Within r²SCAN, Au1 Cs3 F6 (P-1) (at 4 GPa) is found to have a lowest optical-branch frequency at the BZ center (negative for an imaginary mode) of 39.17 cm^-1.